Calculated properties

compound & symmetry & case & functional & remark & result \\
\hline
orthorhombic Al$_{6}$Re & Cmcm & vacancy-carbon pair ($\mathrm{V_{Re}}$–$\mathrm{C_{i}}$) & LAK + defect scattering theory & not checked against measurements; only the initial slope, as a whole at.% may add far less; a host atom left its site as it relaxed; may depend on the cell's size & direction-averaged residual resistivity per atomic percent in the dilute limit 183 μΩ cm per at.% \\
amorphous indium gallium zinc oxide with an atomic ratio of In:Ga:Zn = 2:3:1 & - & O atom (bonded to 2 Ga and 1 Zn; 3.19 Å from the defect) at an O vacancy (charge +2; the missing O was bonded to 2 Ga and 1 Zn; nearest metals Ga at 1.7 Å, Ga at 2.3 Å, Zn at 2.5 Å, Ga at 3.4 Å and Zn at 3.7 Å) & LAK on r2SCAN geometries & such values missed their lab check; a learned potential made the glass; includes a lasting rearrangement of the glass & C_Q(¹⁷O) 5.36 MHz \\